r²SCAN run on tetragonal RhTiHf [No. 129] (remark: metallic, and in good metals electrons carry most of the heat) finished: Pugh's ductility index (B/G) = 2.23, longitudinal wave speed c_L = 4.93 km s⁻¹, transverse acoustic velocity = 2.61 km s⁻¹, mean sound velocity v_m = 2.92 km s⁻¹, θ_Debye = 338 K, lower limit of lattice thermal conductivity = 0.86 W/m·K
r²SCAN run on delta-Y2Si2O7 [No. 62] finished: Pugh's ductility index (B/G) = 1.80, longitudinal wave speed c_L = 7.15 km s⁻¹, transverse acoustic velocity = 4.04 km s⁻¹, mean sound velocity v_m = 4.49 km s⁻¹, θ_Debye = 572 K, lower limit of lattice thermal conductivity = 1.6 W/m·K
r2SCAN+rVV10 run on monoclinic ZrSbS4 [No. 12] (remark: metallic, and in good metals electrons carry most of the heat) finished: Pugh's ductility index (B/G) = 1.61, longitudinal wave speed c_L = 3.98 km s⁻¹, transverse acoustic velocity = 2.32 km s⁻¹, mean sound velocity v_m = 2.58 km s⁻¹, θ_Debye = 268 K, lower limit of lattice thermal conductivity = 0.59 W/m·K
r²SCAN run on VNiGa [P63/mmc] (remark: metallic, and in good metals electrons carry most of the heat) finished: Pugh's ductility index (B/G) = 2.09, longitudinal wave speed c_L = 5.76 km s⁻¹, transverse acoustic velocity = 3.11 km s⁻¹, mean sound velocity v_m = 3.48 km s⁻¹, θ_Debye = 442 K, lower limit of lattice thermal conductivity = 1.2 W/m·K
r²SCAN run on tetragonal Ni2TbGe2 [No. 139] (remark: metallic, and in good metals electrons carry most of the heat) finished: Pugh's ductility index (B/G) = 2.36, longitudinal wave speed c_L = 4.82 km s⁻¹, transverse acoustic velocity = 2.51 km s⁻¹, mean sound velocity v_m = 2.81 km s⁻¹, θ_Debye = 332 K, lower limit of lattice thermal conductivity = 0.86 W/m·K
r²SCAN run on orthorhombic AgCu2Pt [No. 65] (remark: metallic, and in good metals electrons carry most of the heat) finished: Pugh's ductility index (B/G) = 3.19, longitudinal wave speed c_L = 4.35 km s⁻¹, transverse acoustic velocity = 2.04 km s⁻¹, mean sound velocity v_m = 2.30 km s⁻¹, θ_Debye = 286 K, lower limit of lattice thermal conductivity = 0.82 W/m·K
r²SCAN run on orthorhombic TiMg2O4 [No. 55] finished: Pugh's ductility index (B/G) = 1.53, longitudinal wave speed c_L = 8.94 km s⁻¹, transverse acoustic velocity = 5.28 km s⁻¹, mean sound velocity v_m = 5.85 km s⁻¹, θ_Debye = 803 K, lower limit of lattice thermal conductivity = 2.3 W/m·K; vs observed: TiMg2O4 (spinel, Fd-3m): longitudinal speed of sound = 8.48 km/s (polycrystal), transverse speed of sound = 4.67 km/s (polycrystal)
r²SCAN run on tetragonal InSc2Y [No. 123] (remark: metallic, and in good metals electrons carry most of the heat) finished: Pugh's ductility index (B/G) = 1.57, longitudinal wave speed c_L = 4.67 km s⁻¹, transverse acoustic velocity = 2.74 km s⁻¹, mean sound velocity v_m = 3.04 km s⁻¹, θ_Debye = 309 K, lower limit of lattice thermal conductivity = 0.66 W/m·K
r²SCAN run on orthorhombic La7PN5 [No. 63] (remark: metallic, and in good metals electrons carry most of the heat) finished: Pugh's ductility index (B/G) = 2.01, longitudinal wave speed c_L = 4.96 km s⁻¹, transverse acoustic velocity = 2.71 km s⁻¹, mean sound velocity v_m = 3.02 km s⁻¹, θ_Debye = 328 K, lower limit of lattice thermal conductivity = 0.77 W/m·K
r²SCAN run on cubic InPtNb6 [No. 200] (remark: metallic, and in good metals electrons carry most of the heat) finished: Pugh's ductility index (B/G) = 2.60, longitudinal wave speed c_L = 5.31 km s⁻¹, transverse acoustic velocity = 2.68 km s⁻¹, mean sound velocity v_m = 3.00 km s⁻¹, θ_Debye = 342 K, lower limit of lattice thermal conductivity = 0.87 W/m·K
r2SCAN+rVV10 run on monoclinic In4Bi2S9 [No. 11] finished: Pugh's ductility index (B/G) = 1.74, longitudinal wave speed c_L = 3.50 km s⁻¹, transverse acoustic velocity = 2.00 km s⁻¹, mean sound velocity v_m = 2.22 km s⁻¹, θ_Debye = 231 K, lower limit of lattice thermal conductivity = 0.51 W/m·K
r²SCAN run on La6Ag5 [Immm] (remark: metallic, and in good metals electrons carry most of the heat) finished: Pugh's ductility index (B/G) = 3.41, longitudinal wave speed c_L = 2.73 km s⁻¹, transverse acoustic velocity = 1.25 km s⁻¹, mean sound velocity v_m = 1.41 km s⁻¹, θ_Debye = 136 K, lower limit of lattice thermal conductivity = 0.31 W/m·K
r²SCAN run on monoclinic Sn3Ir2MgCa2 [No. 8] (remark: metallic, and in good metals electrons carry most of the heat) finished: Pugh's ductility index (B/G) = 1.95, longitudinal wave speed c_L = 4.02 km s⁻¹, transverse acoustic velocity = 2.22 km s⁻¹, mean sound velocity v_m = 2.47 km s⁻¹, θ_Debye = 262 K, lower limit of lattice thermal conductivity = 0.60 W/m·K
r2SCAN+U run on trigonal Ta2Co4O9 [No. 165] finished: Pugh's ductility index (B/G) = 2.99, longitudinal wave speed c_L = 5.88 km s⁻¹, transverse acoustic velocity = 2.83 km s⁻¹, mean sound velocity v_m = 3.18 km s⁻¹, θ_Debye = 426 K, lower limit of lattice thermal conductivity = 1.3 W/m·K
r2SCAN+rVV10 run on AuSbTe4 [C2/m] (remark: metallic, and in good metals electrons carry most of the heat) finished: Pugh's ductility index (B/G) = 2.11, longitudinal wave speed c_L = 2.60 km s⁻¹, transverse acoustic velocity = 1.40 km s⁻¹, mean sound velocity v_m = 1.57 km s⁻¹, θ_Debye = 149 K, lower limit of lattice thermal conductivity = 0.31 W/m·K
r²SCAN run on tetragonal Zn4CsP3 [No. 123] finished: Pugh's ductility index (B/G) = 1.55, longitudinal wave speed c_L = 4.14 km s⁻¹, transverse acoustic velocity = 2.44 km s⁻¹, mean sound velocity v_m = 2.71 km s⁻¹, θ_Debye = 290 K, lower limit of lattice thermal conductivity = 0.65 W/m·K